Calculations on WS₂ [Fd3̄m, #227] with PBEsol yield a density of states within about 0.4 eV of the Fermi level of 0.461 states/eV per atom. With PBE, we obtain for Sn5Ge7 [P3] (+2.4% shear strain between [0001] and [11-20]) a density of states within about 0.4 eV of the Fermi level of 0.123 states/eV per atom, an energy relative to the unstrained cell of 1.324 meV/atom and a shear stress of 0.608 GPa. Calculations on Mo₂Hf₄CN₅ [P3̄m1, #164] with r2SCAN yield a density of states within about 0.4 eV of the Fermi level of 0.372 states/eV per atom. With rev-vdW-DF2, we obtain for Td-WTe₂ ((001) in-plane biaxial strain of -2.4%) a density of states within about 0.4 eV of the Fermi level of 0.257 states/eV per atom, an energy relative to the unstrained cell of 16.33 meV/atom and a mean in-plane stress, positive in tension of -4.422 GPa. Calculations on B6N5Sb [Cm] with GFN1-xTB (tight binding) yield a density of states within about 0.4 eV of the Fermi level of 0.112 states/eV per atom. Calculations on NiPt₅Co₁₀ [Pm, #6] with RPBE yield a density of states within about 0.4 eV of the Fermi level of 0.927 states/eV per atom, a spin polarisation near the Fermi level of -59.43 % and a largest spin moment on one atom of 1.827 μB. With rSCAN, we obtain for MnCdPI [Cm, #8] ((001) in-plane biaxial strain of +2%) a density of states within about 0.4 eV of the Fermi level of 0.199 states/eV per atom and a largest spin moment on one atom of 3.838 μB. Calculations on Si7C6Ge [R3m] (at 6 GPa) with GFN1-xTB (tight binding) yield a density of states within about 0.4 eV of the Fermi level of 0.177 states/eV per atom. With r2SCAN, we obtain for NbSiCSn [Cm, #8] (under 0.5 GPa pressure) a density of states within about 0.4 eV of the Fermi level of 0.421 states/eV per atom. With PBEsol, we obtain for Ni₃PtTi₄Si₄ [Pm, #6] ((001) in-plane biaxial strain of +2.4%) (remark: doubtful: the average over energy may be far from the value at the Fermi level itself, and can even change the other way) a density of states within about 0.4 eV of the Fermi level of 0.555 states/eV per atom. With LAK, we obtain for Pb₂Pt [P31m, #157] a density of states within about 0.4 eV of the Fermi level of 0.510 states/eV per atom. With r2SCAN+rVV10, we obtain for W₃NbSe₈ [P6̄m2, #187] ((0001) in-plane biaxial strain of +2%) a density of states within about 0.4 eV of the Fermi level of 0.216 states/eV per atom, an energy relative to the unstrained cell of 11.69 meV/atom and a mean in-plane stress, positive in tension of 4.291 GPa. With GFN1-xTB (tight binding), we obtain for MoW₂NbSe₈ [Pmm2, #25] ((010) in-plane biaxial strain of -0.75%) (remark: doubtful: the average over energy may be far from the value at the Fermi level itself, and can even change the other way) a density of states within about 0.4 eV of the Fermi level of 0.308 states/eV per atom. With PBEsol, we obtain for tetragonal Mn₂Sb (uniaxially strained by +1.5% along [001]) a density of states within about 0.4 eV of the Fermi level of 0.879 states/eV per atom and a largest spin moment on one atom of 3.252 μB. In experiments on unstrained Mn2Sb (P4/nmm), the ordered moment is 2.1 μB (for Mn, site I, neutron diffraction). Calculations on ReWCo₂O₈ [P2, #3] with PBE+U (remark: doubtful) yield a density of states within about 0.4 eV of the Fermi level of 0.227 states/eV per atom, a spin polarisation near the Fermi level of -82.50 % and a largest spin moment on one atom of 2.605 μB. Calculations on VO₂ [Fm3̄m, #225] with PBEsol yield a density of states within about 0.4 eV of the Fermi level of 0.636 states/eV per atom, a spin polarisation near the Fermi level of 99.66 %, a largest spin moment on one atom of 1.112 μB and an energy relative to the C2/m structure of 301.0 meV/atom.